First-principles data

HSE06-D3(BJ) on r²SCAN+rVV10 geometries gives an antiparallel HfSe2 homobilayer switching from AbC AcB to AbC BaC stacking by interlayer sliding (biaxial strain of -4%, stacking sequence read from the bottom up, capital letters denote anions) (remark: not checked against measurements) a change in electrostatic potential difference across the slab (vacuum above minus vacuum below) of -147.6 mV and a switchable 2D polarisation (half the magnitude of the change in vertical dipole per unit area) of 0.654 pC/m. HSE06-D3(BJ) on r²SCAN+rVV10 geometries predicts that a parallel bilayer of BN sliding from Ab Bc to Ab Ca stacking (at +1% biaxial strain, sites lettered from the bottom, anions in capitals) (remark: not checked against measurements) has a change in electrostatic potential difference across the slab (vacuum above minus vacuum below) of -229.7 mV and a switchable 2D polarisation (half the magnitude of the change in vertical dipole per unit area) of 1.017 pC/m. optB86b-vdW gives a parallel bilayer of boron phosphide on WS2 sliding from AbA Bc to AbA Ca stacking (site letters run upward, cations lowercase and anions uppercase, layers constrained to equal in-plane lattice constants) (remark: not checked against measurements; only one of the two stackings is stable, so it can't switch) a change in electrostatic potential difference across the slab (vacuum above minus vacuum below) of -20.7 mV and a switchable 2D polarisation (half the magnitude of the change in vertical dipole per unit area) of 0.092 pC/m. HSE06-D3(BJ) on r²SCAN+rVV10 geometries gives an antiparallel PtSe2 homobilayer switching from AbC AcB to AbC BaC stacking by interlayer sliding (4 GPa out-of-plane compression, bottom-to-top site notation, anions capitalized) (remark: not checked against measurements) a change in electrostatic potential difference across the slab (vacuum above minus vacuum below) of -287.1 mV and a switchable 2D polarisation (half the magnitude of the change in vertical dipole per unit area) of 1.271 pC/m. HSE06-D3(BJ) on r²SCAN+rVV10 geometries gives R-stacked bilayer H-MoTe2 along the AbA BcB → AbA CaC sliding path (0.5 GPa out-of-plane compression, bottom-to-top site notation, anions capitalized) (remark: not checked against measurements) a change in electrostatic potential difference across the slab (vacuum above minus vacuum below) of 120.3 mV and a switchable 2D polarisation (half the magnitude of the change in vertical dipole per unit area) of 0.532 pC/m. HSE06-D3(BJ) on r²SCAN+rVV10 geometries predicts that a parallel bilayer of HfS2 on H-MoTe2 sliding from AbA BcA to AbA CaB stacking (sites lettered from the bottom, anions in capitals, strained to a common lattice) (remark: not checked against measurements) has a change in electrostatic potential difference across the slab (vacuum above minus vacuum below) of 106.5 mV and a switchable 2D polarisation (half the magnitude of the change in vertical dipole per unit area) of 0.471 pC/m. optB86b-vdW gives a bilayer of α-In2Se3 (fourfold side up) on α-In2Se3 (fourfold side down) sliding from AbBcA BaCcB to AbBcA CbAaC stacking (under a vertical pressure of 8 GPa, sites lettered from the bottom, anions in capitals) (remark: not checked against measurements; rough, as the gap is nearly or fully closed; a layer's own planes slip at some shifts, so it may keep its form only by symmetry; the stacking is a saddle in r2SCAN+rVV10 once the layers' own planes may shear) a change in electrostatic potential difference across the slab (vacuum above minus vacuum below) of -154.9 mV and a switchable 2D polarisation (half the magnitude of the change in vertical dipole per unit area) of 0.686 pC/m. HSE06-D3(BJ) on r²SCAN+rVV10 geometries gives an antiparallel HfS2 homobilayer switching from AbC AcB to AbC BaC stacking by interlayer sliding (2 GPa out-of-plane compression, bottom-to-top site notation, anions capitalized) (remark: not checked against measurements) a change in electrostatic potential difference across the slab (vacuum above minus vacuum below) of -51.4 mV and a switchable 2D polarisation (half the magnitude of the change in vertical dipole per unit area) of 0.227 pC/m. rev-vdW-DF2 predicts that a bilayer of α-In2Se3-type In2S3 (fourfold side down) sliding from AbBcA BcCaB to AbBcA CaAbC stacking (stacking listed bottom to top, anions in uppercase) (remark: not checked against measurements; rough, as the gap is nearly or fully closed; a layer's own planes slip at some shifts, so it may keep its form only by symmetry) has a change in electrostatic potential difference across the slab (vacuum above minus vacuum below) of 4.8 mV and a switchable 2D polarisation (half the magnitude of the change in vertical dipole per unit area) of 0.021 pC/m. HSE06-D3(BJ) on r²SCAN+rVV10 geometries gives a parallel-stacked heterobilayer of SnS2 on GaSe sliding from the AbbA BcA to the AbbA CaB configuration (site letters run upward, cations lowercase and anions uppercase, layers constrained to equal in-plane lattice constants) (remark: not checked against measurements) a change in electrostatic potential difference across the slab (vacuum above minus vacuum below) of 46.4 mV and a switchable 2D polarisation (half the magnitude of the change in vertical dipole per unit area) of 0.206 pC/m. HSE06-D3(BJ) on r²SCAN+rVV10 geometries gives a bilayer of H-WSTe (S-W-Te from the bottom) on WSe2 sliding from AbA BcB to AbA CaC stacking (site letters run upward, cations lowercase and anions uppercase, layers constrained to equal in-plane lattice constants) (remark: not checked against measurements) a change in electrostatic potential difference across the slab (vacuum above minus vacuum below) of 119.1 mV and a switchable 2D polarisation (half the magnitude of the change in vertical dipole per unit area) of 0.527 pC/m. LDA predicts that a parallel bilayer of ZrS2 on H-MoTe2 sliding from AbA BcA to AbA CaB stacking (site letters run upward, cations lowercase and anions uppercase, layers constrained to equal in-plane lattice constants) (remark: not checked against measurements; rough, as the gap is nearly or fully closed) has a change in electrostatic potential difference across the slab (vacuum above minus vacuum below) of 75.8 mV, a switchable 2D polarisation (half the magnitude of the change in vertical dipole per unit area) of 0.336 pC/m, a sliding barrier (out of AbA BcA stacking) of 52.93 meV per unit cell, a sliding barrier per area (out of AbA BcA stacking) of 4.909 meV/Å², a sliding energy barrier from AbA CaB stacking of 0.69 meV per unit cell and a peak interlayer shear stress (out of AbA BcA stacking) of 812 MPa. HSE06-D3(BJ) on r²SCAN+rVV10 geometries predicts that an antiparallel PtS2 homobilayer switching from AbC AcB to AbC BaC stacking by interlayer sliding (biaxial strain of +4%, stacking sequence read from the bottom up, capital letters denote anions) (remark: not checked against measurements) has a change in electrostatic potential difference across the slab (vacuum above minus vacuum below) of -194.9 mV and a switchable 2D polarisation (half the magnitude of the change in vertical dipole per unit area) of 0.863 pC/m. rev-vdW-DF2 gives a bilayer of α-In2Se3-type Ga2Se3 (fourfold side down) sliding from AbBcA BaAcB to AbBcA CbBaC stacking (stacking listed bottom to top, anions in uppercase) (remark: not checked against measurements; rough, as the gap is nearly or fully closed) a change in electrostatic potential difference across the slab (vacuum above minus vacuum below) of -31.0 mV and a switchable 2D polarisation (half the magnitude of the change in vertical dipole per unit area) of 0.137 pC/m. LDA gives an antiparallel bilayer of PtSe2 on SnS2 sliding from AbC AcB to AbC BaC stacking (sites lettered from the bottom, anions in capitals, strained to a common lattice) (remark: not checked against measurements; rough, as the gap is nearly or fully closed) a change in electrostatic potential difference across the slab (vacuum above minus vacuum below) of -300.1 mV, a switchable 2D polarisation (half the magnitude of the change in vertical dipole per unit area) of 1.328 pC/m, a sliding barrier (out of AbC AcB stacking) of 29.96 meV per unit cell, a sliding barrier per area (out of AbC AcB stacking) of 2.598 meV/Å², a sliding barrier (out of AbC BaC stacking) of 14.70 meV per unit cell and a peak interlayer shear stress (out of AbC AcB stacking) of 518 MPa. HSE06-D3(BJ) on r²SCAN+rVV10 geometries predicts that a bilayer of WSSe (S-W-Se from the bottom) on MoSSe (S-Mo-Se from the bottom) sliding from AbA BaB to AbA CbC stacking (site letters run upward, cations lowercase and anions uppercase, layers constrained to equal in-plane lattice constants) (remark: not checked against measurements) has a change in electrostatic potential difference across the slab (vacuum above minus vacuum below) of -13.7 mV and a switchable 2D polarisation (half the magnitude of the change in vertical dipole per unit area) of 0.061 pC/m. r²SCAN+rVV10 predicts that an antiparallel SnSe2 homobilayer switching from AbC AcB to AbC BaC stacking by interlayer sliding (stacking listed bottom to top, anions in uppercase) (remark: not checked against measurements) has a change in electrostatic potential difference across the slab (vacuum above minus vacuum below) of -33.5 mV, a switchable 2D polarisation (half the magnitude of the change in vertical dipole per unit area) of 0.148 pC/m, an interlayer binding energy of 16.21 meV Å⁻², an energy barrier to lateral sliding of the layers of 19.60 meV per unit cell, a sliding energy barrier per unit area of 1.554 meV Å⁻² and a τ_max for interlayer sliding of 356 MPa. HSE06-D3(BJ) on r²SCAN+rVV10 geometries gives an antiparallel heterobilayer of SnSe2 on HfSe2 undergoing interlayer sliding from AbC AcB to AbC BaC (site letters run upward, cations lowercase and anions uppercase, layers constrained to equal in-plane lattice constants) (remark: not checked against measurements) a change in electrostatic potential difference across the slab (vacuum above minus vacuum below) of -70.8 mV and a switchable 2D polarisation (half the magnitude of the change in vertical dipole per unit area) of 0.313 pC/m.